First-principles data

titanium digermanide (TiGe2), film with its surfaces parallel to the (0001) planes, approx. thickness 11 Å, V instead of the outermost Ti by hybrid DFT (HSE06) (remark: doubtful) → work function 4.33 eV
Al3Ca3Sn2Zn [P-62m, #189], (10-10) slab, 18.8 Å thin film by SCAN+rVV10 → work function 3.22 eV
Co2Ni5Pt2 [C2/m, #12], (100) slab, 10.2 Å thin film by r2SCAN+rVV10 → work function 4.54 eV
As2HfMg [R-3m, #166], (11-20) slab, 5.7 Å thin film by hybrid DFT (HSE06) → work function 4.38 eV
CaPd2Sn [Pna2_1, #33], (100) slab, 11.2 Å thin film by DFT (r2SCAN) → work function 3.33 eV
In3La3NiPt2 [P-62m, #189], (10-10) slab, 19.7 Å thin film by HISS → work function 2.79 eV
Au2CuSn3 [C2/m, #12], (100) slab, 6.5 Å thin film by DFT (r2SCAN) (remark: doubtful) → work function 4.51 eV
Pt6Ni5P [Immm], (001) surface, 11.5 Å film by DFT (PBEsol) → work function 5.35 eV
CuGa6Pd5 [Cmmm, #65], (010) slab, 6.5 Å thin film by HISS → work function 4.81 eV
Cu5Pd2Rh [I4/mmm, #139], (100) slab, 7.6 Å thin film by DFT (PBEsol) → work function 4.99 eV
Si6TaTi2 [C222, #21], (001) slab, 6.5 Å thin film by optB86b-vdW → work function 4.09 eV
Mn2SSe2 [R-3m, #166], two-dimensional structure, layer number N = 1 by rVV10 → work function 5.35 eV